Computed values

formula, theory, remark, log10 of the rate constant for desorption in s⁻¹ at 200 °C, log10 of the rate constant for desorption in s⁻¹ at 300 °C, log10 of the rate constant for desorption in s⁻¹ at 400 °C
SiI4 adsorbed on Si-terminated ZrSi2(021) (axes c < a < b), detailed balance with unit sticking on rev-vdW-DF2, "this method missed its lab check on binding energies; some starts fell apart, so it may be short-lived", 0.0, 2.9, 4.9
Mo((CH3)3CN)2(N(CH3)2)2 adsorbed on Si-terminated Mo5Si3(110), detailed balance with unit sticking on r2SCAN+rVV10//rev-vdW-DF2, "the same calculation in rev-vdW-DF2 missed its lab check on binding energies; some starts fell apart, so it may be short-lived", -3.8, 0.8, 4.0